## the reaction HCl* + O* → OH* + Cl* on Si-terminated hexagonal MoSi2(10-11)
rev-vdW-DF2 results
Cl-H separation at the saddle point for the dissociating bond: 1.70 Å
dTS(H-O), forming bond: 1.12 Å
transition-state imaginary-mode wavenumber with immobile slab atoms, sign dropped: 96 cm^-1
net charge on the adsorbate at the saddle point (Bader partitioning): -1.57 e
ΔE_ZPE‡ for the forward reaction: 0.01 eV